First-principles data

Within optB88-vdW//r²SCAN+rVV10, RuO4 adsorbed on amorphous HfO2 surface with 6.7 F atoms per nm² (1.19 nm² cell) (remark: not checked against measurements; one patch of a glass that a learned potential made; the slab has a lower form) is found to have a molecular adsorption energy (negative if bound) of -0.96 eV.